Computed values

YbMn2SbBi (P3m1), +0.8% uniaxial deformation along [0001]
functional: PBEsol
cell volume per atom: 24.6 Å³ per atom

Al3YO6 (R3), constrained to the InAl3O6 lattice
functional: PBE+D2
computed Eg^dir: 5.264 eV